{"formula": "Hf3O12Y4", "sg": "P-1, no. 2", "case": "O_i, in the growth that favours it most", "xc": "r2SCAN with HSE06 band edges", "formation energy in the +2 charge state with the Fermi level at the valence band maximum [eV]": 0.92, "formation energy in the +1 charge state with the Fermi level at the valence band maximum [eV]": 1.33, "formation energy in the 0 charge state with the Fermi level at the valence band maximum [eV]": 2.33, "formation energy in the -1 charge state with the Fermi level at the valence band maximum [eV]": 4.29, "formation energy in the -2 charge state with the Fermi level at the valence band maximum [eV]": 5.70}